[transition-state theory on r2SCAN+rVV10] a-HfO2 with an OH site density of 6.7 sites/nm², H2O adsorbed on a full inhibitor layer of butyltrihydroxysilane (bound by Si(nBu)(OH)3 + OH* → SiC4H11O3* + H2O; 4.2 per nm²), simulation cell cross-section 1.19 nm² (remark: this method missed its lab check on layers' densities and losses; one patch of a glass that a learned potential made; the reference surface relaxed to a lower form): activation energy of non-dissociative desorption at 250 °C (Arrhenius) = 0.77 eV, log10 of the attempt frequency for molecular desorption in s⁻¹ at 250 °C = 16.4, base-10 logarithm of the rate constant for desorption of the intact molecule in s⁻¹ at 150 °C = 7.2, base-10 logarithm of the rate constant for desorption of the intact molecule in s⁻¹ at 250 °C = 9.0, base-10 logarithm of the rate constant for desorption of the intact molecule in s⁻¹ at 350 °C = 10.1, base-10 logarithm of the rate constant for desorption of the intact molecule in s⁻¹ at 450 °C = 11.0